First-principles data

r²SCAN-L predicts that a neutral La interstitial in LaPtAlSi₂ [I4mm] (relative to the pure elements, supercell of 45 atoms) (remark: doubtful: it includes the strain energy of another functional's geometry) has a formation energy of 4.15 eV.